First-principles data

WMoS3Te (P3m1), -3% isotropic strain within the (0001) plane by PBE+D3(BJ) → lattice strain perpendicular to the (0001) planes 1.100 %